Simulation summary

compound	space group	case	functional	remark	result
TiRuFeAl	F4̄3m, No. 216	(110) surface plane, slab thickness = 4.2 Å	GGA-PBEsol	-	DOS within ~0.2 eV of EF 0.987 states/eV per atom; spin polarization P close to the Fermi level -54.26 %; largest local magnetic moment (spin contribution) 1.768 Bohr magnetons
Np (neptunium)	P4/nmm, No. 129	(100) surface plane, slab thickness = 4.6 Å	MS-B86bl	-	DOS within ~0.2 eV of EF 3.667 states/eV per atom
NbV2Ga2	-	(001) film, about 10 Å thick ({110} on the underlying tetragonal axes), with Ti for the outermost V	GGA-PBEsol	-	DOS within ~0.2 eV of EF 1.042 states/eV per atom; spin polarization P close to the Fermi level 1.73 %; largest local magnetic moment (spin contribution) 0.149 Bohr magnetons
VMoAs4	Cm	(010) surface, 9.8 Å film	optB86b-vdW	-	DOS within ~0.2 eV of EF 0.514 states/eV per atom
Hf₂Pd₃Ag	P4mm, No. 99	(110) surface plane, slab thickness = 9.7 Å	HSE	-	DOS within ~0.2 eV of EF 0.481 states/eV per atom
Pt7Ag2	P-31m	(0001) surface, 20.7 Å film	HSE	-	DOS within ~0.2 eV of EF 0.729 states/eV per atom
Ta₂PdAl₃	P6₃/mmc, No. 194	(101̄0) surface plane, slab thickness = 8.9 Å	r2SCAN+SOC	-	DOS within ~0.2 eV of EF 0.647 states/eV per atom
FeCo₂Pt	-	(100) film, ~7 Å thick, outermost Fe replaced by Cu	HISS	-	DOS within ~0.2 eV of EF 0.205 states/eV per atom; spin polarization P close to the Fermi level -16.16 %; largest local magnetic moment (spin contribution) 3.381 Bohr magnetons
Au₇Zn₂Ga₂	Imm2, No. 44	(010) surface plane, slab thickness = 12.4 Å	HISS	doubtful	DOS within ~0.2 eV of EF 0.209 states/eV per atom
ZrGa₂Al₃	C2/c, No. 15	(001) surface plane, slab thickness = 15.6 Å	GGA-PBEsol	-	DOS within ~0.2 eV of EF 0.293 states/eV per atom
SrZrPt2	P4/mmm	-	GGA-PBEsol	-	DOS within ~0.2 eV of EF 0.549 states/eV per atom; mean magnitude of the group velocity on the Fermi surface 4.771 10⁵ m/s; modulus of rigidity (Hill average) 38.13 GPa; VRH Young's modulus 101.2 GPa; elastic stiffness constant C11 151.2 GPa; elastic stiffness constant C12 86.45 GPa
V₂Mo₂Al₃	R3̄m, No. 166	(0001) surface plane, slab thickness = 18.4 Å	GGA-PBEsol	-	DOS within ~0.2 eV of EF 0.796 states/eV per atom